DFT results

According to optB88-vdW, Ta6CN5 in P-6m2 has an E_f of -1.18 eV/atom.
According to optB88-vdW, InGa3Al2P6 in #21 (remark: doubtful: it includes the strain energy of another functional's geometry) has an E_f of -0.49 eV/atom.